Simulation summary

Crystal, Space group, System, Method, Average distance d_avg from Te to the 6 nearest atoms [Å], Average distance d_avg from Se to the 6 nearest atoms [Å]
ordered Sn₀.₂₅Ge₀.₇₅Te₀.₅Se₀.₅, Cm, 4 + 4 superlattice, PBEsol, 2.995, 2.881